r2SCAN run on In4GaAlSb6 [C2], Sn substituting for In (site 1 of 4), 12.5% Sn finished: density of states within about 0.4 eV of the Fermi level = 0.387 states/eV per atom
r2SCAN+D3(BJ)-ATM run on RhIr₂W [No. 38], neutral tungsten-on-rhodium antisite (W(Rh)), relative to the pure elements, supercell of 32 atoms finished: formation energy = 0.34 eV
r2SCAN run on AgCd2AlTe4 [I-42m], Sb substituting for Te, 1 in 16 finished: calculated widest gap near the Fermi level = 1.236 eV, calculated gap between filled and empty levels = 0.000 eV
LDA run on SrSiO₃ [No. 33], (010) surface, 11.3 Å thick finished: electron affinity = 1.35 eV
HISS run on SrO₂ [No. 15], (010) surface, 3.8 Å thick finished: ionization potential = 6.23 eV
r2SCAN run on NdMg₂Si₂ [No. 123] finished: volume = 21.2 Å³/atom
SCAN run on K3NaS2O8 [P-3m1], neutral S vacancy, 28-atom cell, from the pure elements (remark: doubtful: it includes the strain energy of another functional's geometry) finished: formation energy = 13.73 eV
r2SCAN run on Al₆NbTi [No. 12], (010) surface, 9.5 Å thick finished: density of states within about 0.2 eV of the Fermi level = 0.542 states/eV per atom
HSE06 run on Ru₂BaGe₂ [No. 70], (100) surface, 7.9 Å thick finished: work function = 3.76 eV
r2SCAN run on ordered SiSe₀.₅S₀.₅ [No. 5] (remark: doubtful: it includes the strain energy of another functional's geometry) finished: energy of mixing from SiS and SiSe in the C2/m structure = 0.422 meV/atom
r2SCAN run on SnZnGe2O6 [C2/c], (010) surface, 10.2 Å film finished: ionization potential = 6.10 eV
HSE06 run on Co5Pd2 [C2/m], (001) surface, 15.1 Å film finished: work function = 4.21 eV
r2SCAN run on NbTiSi₄ [No. 12], neutral titanium monovacancy (V(Ti)), 36-atom supercell finished: density of states within about 0.4 eV of the Fermi level = 0.301 states/eV per atom
HSE06 run on CuLuO₂ [No. 194], titanium incorporated on the lutetium sublattice (Ti(Lu)), 1 of 8 replaced (remark: doubtful) finished: calculated widest gap near the Fermi level = 2.779 eV
SevenNet-0 (machine-learned potential) run on ullmannite-type IrSbS, phosphorus incorporated on the sulfur sublattice (P(S)), 1 of 8 replaced finished: substitution energy = 0.02 eV
PBEsol run on PdV [No. 62] (remark: without LO-TO splitting) finished: highest zone-center phonon = 257 cm-1
HSE06 run on Ga₂InPtLa [No. 129], neutral platinum-on-lanthanum antisite (Pt(La)), 30-atom supercell finished: density of states within about 0.4 eV of the Fermi level = 0.370 states/eV per atom
r2SCAN+SOC run on Al₂Sc [No. 194], tantalum incorporated on the scandium sublattice (Ta(Sc)), 1 of 12 replaced finished: density of states within about 0.4 eV of the Fermi level = 0.505 states/eV per atom
HSE06 run on RuNiLaGe₂ [No. 119] finished: calculated band gap = 0.00 eV
v2-sregTM run on In₆N₃PAs₂ [No. 156], zinc incorporated on the indium sublattice (Zn(In)) (site 1 of 6), 1 of 18 replaced finished: density of states within about 0.4 eV of the Fermi level = 0.148 states/eV per atom
SevenNet-l3i5 (machine-learned potential) run on Ni₂Co₂Hf₄Si₅Ge₃ [No. 8] finished: highest zone-centre vibration of the computed cell = 443.0 cm⁻¹, energy of mixing from Hf2CoNiSi4 and Hf2CoNiGe4 in the Pm structure = -3.574 meV/atom
PET-OMAD-S (machine-learned potential) run on BiSc₂Te [No. 166], neutral tellurium monovacancy (V(Te)), relative to the pure elements, supercell of 28 atoms finished: formation energy = 3.91 eV
PBEsol run on Na3GaF6 [R-3] finished: calculated widest gap near the Fermi level = 6.051 eV, calculated gap between filled and empty levels = 6.051 eV
PET-MAD-S 1.6 (machine-learned potential) run on Ta₃Hf₂Si₄ [No. 14] finished: shear modulus (Hill average) = 108.8 GPa, Young's modulus (Hill average) = 268.2 GPa, Poisson's ratio (Hill average) = 0.232, longitudinal speed of sound in a polycrystal = 5.200 km/s, transverse speed of sound in a polycrystal = 3.072 km/s, elastic Debye temperature = 400.5 K
vdW-DF2 run on Sn4S5SeTe2 [Pm], Cl substituting for S (site 5 of 5), 1 in 10 finished: density of states within about 0.4 eV of the Fermi level = 0.280 states/eV per atom
PBEsol run on Sn₃CaBa₄O₁₂ [No. 229], neutral tin monovacancy (V(Sn)), 40-atom supercell finished: density of states within about 0.4 eV of the Fermi level = 0.941 states/eV per atom
HSE06 run on InY₄S₂ [No. 11], gallium incorporated on the indium sublattice (Ga(In)), 1 of 4 replaced finished: density of states within about 0.4 eV of the Fermi level = 0.495 states/eV per atom
PET-OMat-S (machine-learned potential) run on ordered Ta₀.₅Nb₀.₅C [No. 187], neutral nitrogen interstitial (Nᵢ), relative to the pure elements, supercell of 32 atoms finished: formation energy = 1.61 eV
SevenNet-l3i5 (machine-learned potential) run on RhGdSi [No. 62] (remark: without LO-TO splitting) finished: highest zone-center phonon = 304 cm-1
vdW-DF run on HgP₂ [No. 96], (001) surface, 9.8 Å thick (remark: doubtful: it includes the strain energy of another functional's geometry) finished: surface energy = 0.51 J/m2
HISS run on AlCoRhRu [No. 156], (112̄0) surface, 8.2 Å thick finished: density of states within about 0.2 eV of the Fermi level = 0.301 states/eV per atom, spin polarisation near the Fermi level = 5.16 %, largest spin moment on one atom = 2.422 μB
r2SCAN run on Cu₂Ac₂O₅ [No. 12], (110) surface, 7.8 Å thick finished: mean distance to the nearest neighbour = 1.969 Å, distance between the film's outermost nuclei = 6.958 Å, shortest distance between two atoms = 1.806 Å